Calculated properties

H<sub>2</sub>O* → OH* + H* on Mo(110), 1.1 C6H5CH3 per nm² precoverage, 1.75 nm² of surface per periodic cell by harmonic transition-state theory on rev-vdW-DF2 (remark: this method missed its lab check on clean surfaces' barriers) => log10 of the forward rate constant in s⁻¹ at 200 °C 9.8, log10 of the forward rate constant in s⁻¹ at 300 °C 10.2, log10 of the forward rate constant in s⁻¹ at 400 °C 10.5, log10(k<sub>rev</sub>/s⁻¹) at 300 °C, per site at unit coverages -2.1
elementary step HCOOH* → HCO* + OH* over Rh(111) in the presence of 3.0 preadsorbed PF<sub>3</sub> species per nm², 1.01 nm² of surface per periodic cell by optB88-vdW//rev-vdW-DF2 (remark: the same calculation in rev-vdW-DF2 missed its lab check on clean surfaces' barriers; the barrier may be too high, as the path starts above the reactants' lowest state; the clean surface's value is doubtful) => transition-state energy relative to that on the clean surface, both referenced to the gas phase -0.03 eV
second transition state in the aqueous cleavage of the Ge-O bond of GeF3-OSi(OH)3 (a cluster model of a silicate of Ge) by HF with H3O⁺, 3 further explicit waters, etchant at 1 mol/L, its parts already together, associative path; at this point: Ge-O forms by ωB97M-V/SMD//B3LYP-D4 => Ge-O WBO (bond to leaving group) 0.69, IAO atomic charge at the Ge centre 1.92 e, IAO atomic charge on the departing O atom -0.98 e, bond order (Wiberg) of the nascent Ge–O bond 0.05
tetragonal TiAl<sub>3</sub> (I4/mmm), molybdenum diffusion via vacancies, Mo on an Al site next to an Al vacancy, the lowest-energy complex having Mo shifted to Ti's site, μ limits set by elemental references or spontaneous vacancies, other phases excluded by r²SCAN (remark: this method missed its lab check; a lower, disordered structure isn't counted; an upper bound; diffusion in real samples may be far faster) => Ti-rich activation energy for diffusion via equilibrium vacancies 3.03 eV, Al-rich activation energy for diffusion via equilibrium vacancies 3.61 eV
aqueous conversion of [La(C6H4O2)2(H2O)5]⁻ (distorted capped square antiprismatic, singlet, ligand bound by 4 phenolic O) to [La(C6H4O2)2(H2O)5]⁻ (dodecahedral, singlet, ligand bound by 3 phenolic O), ligand, in any protonation state: catecholate by PBE0-D3(BJ)/SMD//B3LYP-D4 with no outer waters (remark: not checked against measurements) => standard Gibbs energy change at 25 °C 4.0 kJ/mol
reaction Ru(MeCp)2* + O* → Ru(cyclo[C(CH2)CHCHCHCH])(MeCp)* + OH* on Ru(0001) by harmonic transition-state theory on r2SCAN+rVV10//rev-vdW-DF2 (remark: the same calculation in rev-vdW-DF2 missed its lab check on barriers; an adsorbate's ring lies on the surface, and has nearly left its metal) => log10(k<sub>rev</sub>/s⁻¹) at 300 °C, per site at unit coverages -11.2
HfZrO4 (P21), Ca on Zr's site, an ordered alloy, with the pure elements as reservoirs by HSE06 (remark: a hybrid suits this metal reservoir poorly; not checked against measurements) => defect formation energy at mid-gap 3.23 eV, lowest-formation-energy charge state at midgap -2 e, formation energy in the 0 charge state with the Fermi level at the valence band maximum 6.76 eV, formation energy in the -2 charge state with the Fermi level at the valence band maximum 8.97 eV
HNMe2 adsorbed on GaN(10-10), with one F on each top Ga and one H on each top N, coverage 1.01 per nm², intact by r2SCAN+rVV10 => slab deformation energy 0.30 eV, adsorbate preparation energy 0.02 eV, interaction term of the adsorption energy, with adsorbate and surface in their deformed geometries -1.28 eV, nonlocal correlation contribution to the adsorption energy (dispersion) -0.27 eV
W (Pm-3n), S migration by the interstitial mechanism by RPBE + harmonic transition-state theory on rescaled r2SCAN geometries and vibrations (remark: not checked against measurements; most of the impurity would be trapped at vacancies, so a measured diffusivity would be lower) => common logarithm of the diffusion constant in m² s⁻¹ at 100 °C -17.5, common logarithm of the diffusion constant in m² s⁻¹ at 400 °C -12.4, common logarithm of the diffusion constant in m² s⁻¹ at 800 °C -10.0, diffusion E<sub>a</sub> (local Arrhenius slope, 400 °C) 0.85 eV, log10 D<sub>0</sub> (D<sub>0</sub> in m²/s, T = 400 °C) -6.0
formation of VCl<sub>3</sub> and HCl from VCl<sub>4</sub> and a free H atom via gas-phase abstraction by ωB97X-D3(BJ) => activation entropy ΔS‡ at 298 K and 1 bar (triplet pathway, relative to isolated reactants) -73.1 J/(mol K)
β-SiC, zirconium on the carbon site, neutral, Zr relaxed off-center, resembling a vacancy-interstitial pair by PBEsol (partly with r2SCAN force constants) + T-matrix (remark: not checked against measurements; from a small supercell, whose images affect the defect strongly) => f<sub>res</sub>,min from the phonon scattering phase shifts, sharp or broad resonance 2.8 THz
O vacancy near the interface of SiO<sub>2</sub> on the polar faces of 4H-SiC, 5.6 Å into the amorphous SiO2 from interface 2, the C face, (000-1), of 4H-SiC against SiO2, total charge 0, reaction: Si-Si + a free H atom → Si• + H-Si, or a bridge of H by HISS + transition-state theory with a kT/h prefactor (remark: one path at one site in one model; not checked against measurements) => base-10 logarithm of the zero-point-corrected forward rate in s⁻¹ at 125 °C 10.7, base-10 logarithm of the zero-point-corrected forward rate in s⁻¹ at 400 °C 11.9, log10 of the backward rate constant in s⁻¹, including ZPE correction, at 125 °C -1.3, log10 of the backward rate constant in s⁻¹, including ZPE correction, at 400 °C 4.7
amorphous InGaZnO<sub>4</sub> with a surface OH density of 6.9 nm⁻², band of the O-H stretch of weakly hydrogen-bonded OH bonded to two Zn (the higher in wavenumber of 2 such; one mode per cell) at the reacting site before the step O-MoO2Cl* + H2O → O-MoO2(OH)* + HCl (earlier: MoO2Cl2 binds at O-H and loses Cl as HCl), cell covering 1.2 square nanometres by r2SCAN+rVV10 (remark: not checked against measurements; one small patch, and a learned potential made the glass) => infrared intensity per cell for polarization perpendicular to the surface 39 km/mol
Cu(hfac)2 adsorbed on Al-terminated θ-CuAl2(001) precovered with 10.9 H per nm², 1.83 nm² cell, hfac: hexafluoroacetylacetonate by rev-vdW-DF2 (remark: this method missed its lab check on clean surfaces; the surface itself rearranges; the layer rearranges into a higher form than its reference, and a lower one may exist; it may split as it lands) => chemisorption or physisorption energy (negative if bound) -4.78 eV, adsorption energy difference from the bare surface (positive if weaker) 1.38 eV
MoP (P-6m2), Y migration by the vacancy mechanism, on Mo's site, paired with a vacancy of Mo by RPBE on r2SCAN geometries (remark: the same calculation in r2SCAN missed its lab check; a structure wasn't relaxed in its final electronic state) => diffusion activation energy at constant vacancy concentration 3.58 eV
CH<sub>3</sub>N(CH<sub>2</sub>)CH<sub>3</sub>* on Al-terminated D0₂₃ (tI16) ZrAl<sub>3</sub>(110) by rev-vdW-DF2 (remark: this method missed its lab check) => formation energy relative to CH<sub>4</sub>(g), NH<sub>3</sub>(g) and H<sub>2</sub>(g) 1.56 eV